First-principles data

With PBEsol, we obtain for Cs2PoBr6 (Fm-3m, no. 225) a mean electronic relative permittivity of 4.051, a long-wavelength refractive index (mean over directions) of 2.013 and a birefringence (extraordinary less ordinary index) of 0.000.
With PBE0, we obtain for Be2CdSSe2 (Cmc21) a volume of 19.3 Å³ per atom.
With HSE06, we obtain for ThO2 (Fm-3m) (-1.5% uniaxial strain along [111]) a computed smallest direct gap of 6.252 eV. When unstrained ThO2 (Fm-3m) is measured, the band gap is 5.75 eV.
With r2SCAN+D3(BJ), we obtain for LiIrSe2 (R-3m, no. 166) (same cell size and shape as LiIrS2) a lowest optical phonon at the zone centre (negative if imaginary) of 173.9 cm⁻¹.
With r²SCAN, we obtain for rutile VO2 (P42/mnm) (at 10 GPa) a change in volume of -3.632 %.
With TPSSh, we obtain for HfTiGe2O8 (I-4, no. 82) (P = 2 GPa) a computed band gap of 3.75 eV.
With PET-OMat-S (machine-learned potential), we obtain for Ti4NiPd (Cmmm, no. 65) (same cell size and shape as Ti4PdAu) (remark: without LO-TO splitting) a top optical phonon of 267 cm⁻¹.
Calculations on SrRhO6I (P312) with r2SCAN+D3(BJ)-ATM yield a mean electron mass of 0.95 electron masses.
With MACE-MPA-0 (machine-learned potential), we obtain for Ta4Pd3Pt3 (Cmmm, no. 65) a shear modulus (Hill average) of 68.43 GPa, a Young's modulus (Hill average) of 185.3 GPa, a highest zone-centre vibration of the computed cell of 173.4 cm⁻¹, an energy of mixing from Ta2Pd3 and Ta2Pt3 in the I4/mmm structure of -13.28 meV/atom, a Poisson's ratio (Hill average) of 0.354 and a longitudinal speed of sound in a polycrystal of 4.274 km/s.
With SevenNet-l3i5 (machine-learned potential), we obtain for Er2Ni2Al (Immm, no. 71) a volume of 18.4 Å³ per atom.
Calculations on Ir2PtNiAl2 (P4mm) (on the lattice of Co2PtNiAl2) with PET-OMat-S (machine-learned potential) (remark: without LO-TO splitting) yield a top optical phonon of 454 cm⁻¹.
With MACE-MPA-0 (machine-learned potential), we obtain for B3 MgSe (under biaxial strain of -2.4% in the (111) plane) a volume of 26.3 Å³ per atom.
Calculations on LaHSe2 (P21/m, no. 11) (same cell size and shape as LaHS2) with r²SCAN yield a static permittivity of 11.4.
Calculations on Ti3C2V (P63/mmc, no. 194) with r2SCAN+SOC yield a volume of 12.3 Å³ per atom.
Calculations on CaMg3Rh4N4 (I4/mmm, no. 139) with HSE06 yield a density of states within about 0.4 eV of the Fermi level of 0.366 states/eV per atom, a shear modulus (Hill average) of 65.01 GPa, a Young's modulus (Hill average) of 168.4 GPa, a highest zone-centre vibration of the computed cell of 811.7 cm⁻¹, an energy of mixing from CaRhN and MgRhN in the P4/mmm structure of 54.12 meV/atom and a Poisson's ratio (Hill average) of 0.295.
Calculations on Au4Pb4BiSb3 (P-43m, no. 215) with HSE06 yield a volume of 27.6 Å³ per atom.
Calculations on Sc2Sn (P63/mmc, no. 194) with PET-OMat-S (machine-learned potential) yield a volume of 22.8 Å³ per atom.
With r²SCAN, we obtain for Cd4SiGeO8 (F-43m) a lowest optical phonon at the zone centre (negative if imaginary) of 59.94 cm⁻¹, a mean electronic relative permittivity of 4.182, a long-wavelength refractive index (mean over directions) of 2.045 and a birefringence (extraordinary less ordinary index) of 0.000.
Calculations on TiTeH2 (R-3m, no. 166) with r2SCAN+rVV10 yield a density of 5.694 g/cm³, a mean distance to the nearest neighbour of 2.151 Å, a lattice constant a of 3.382 Å, a lattice constant c of 31.36 Å and a mean distance from the Ti site to its 7 nearest neighbours of 2.025 Å.
Calculations on ScIr2In (Fm-3m) with r²SCAN yield an elastic Debye temperature of 304.6 K.
With SG4, we obtain for NaCuC2 (P4/mmm, no. 123) a bulk modulus of 44 GPa.
Calculations on Si2CGe (P-4m2, no. 115) (uniaxially strained by -0.5% along [100]) with r²SCAN yield an energy relative to the unstrained cell of 0.283 meV/atom and a uniaxial stress, positive in tension of -1.102 GPa.
With r²SCAN, we obtain for Cu4ZrS4 (I-42m, no. 121) ((110) biaxial strain, ε_∥ = +1.6%, ε_⊥ = 0) (remark: without LO-TO splitting) a top optical phonon of 411 cm⁻¹.
With HSE06, we obtain for AgPt5 (C2/m, no. 12) a bulk modulus of 232 GPa.
With PBEsol, we obtain for WTi2O6 (C2, no. 5) a mean distance from Ti to its 4 nearest neighbours of 1.839 Å.
With r2SCAN+D3(BJ)-ATM+SOC, we obtain for Cs5HBr2F2 (C2/m, no. 12) (remark: doubtful: it includes the strain energy of another functional's geometry) an energy of mixing from Cs5HF4 and Cs5HBr4 in the C2/m structure of 39.08 meV/atom.
With r²SCAN, we obtain for Ba2Ag2S2Se (C2/m, no. 12) (under biaxial strain of -1.5% in the (001) plane) an energy relative to the unstrained cell of 3.801 meV/atom and a mean in-plane stress, positive in tension of -1.439 GPa.
Calculations on CaTiZnGa (F-43m) with MACE-MPA-0 (machine-learned potential) yield a bulk modulus of 56 GPa.
Calculations on SnGePb4 (P3m1) with PET-OMAD-S (machine-learned potential) yield a shear modulus (Hill average) of 10.83 GPa, a Young's modulus (Hill average) of 29.34 GPa, an elastic constant C11 of 48.21 GPa, an elastic constant C12 of 26.36 GPa, an elastic constant C13 of 24.71 GPa and an elastic constant C33 of 56.67 GPa.
Calculations on KSe (P63/mmc, no. 194) (same cell size and shape as KTe) with optPBE-vdW yield a computed smallest direct gap of 0.859 eV.
Calculations on AgZnAlSe3 (Cm, no. 8) with r²SCAN yield a hole mass (harmonic mean over directions) of 0.926 m_e.
Calculations on CdInAsS (R3m) (+1.5% uniaxial strain along [0001], other dimensions held) with HSE06 yield a computed smallest direct gap of 0.778 eV, an energy relative to the unstrained cell of 1.699 meV/atom and a uniaxial stress, positive in tension of 1.530 GPa.